Computed values

We ran HSE on LiNO₃ [R3̄c] and found that its computed band gap is 5.20 eV.
We ran HSE on TlAlO2 [Fd-3m] and found that its computed band gap is 3.43 eV.
When MoMnB₂ [Amm2] is calculated with PBEsol, quasi-harmonic to first order, the mean linear thermal expansion at 300 K by PBEsol is 5.1 10⁻⁶/K, the mean linear thermal expansion from 300 to 1000 K by PBEsol is 6.4 10⁻⁶/K, the mean Grüneisen parameter at 300 K by PBEsol is 1.33 and the thermal pressure coefficient at 300 K by PBEsol is 4.33 MPa/K.
We ran r²SCAN+rVV10 on AgHgScI₆ [P312] and found that its volume is 35.5 Å³/atom.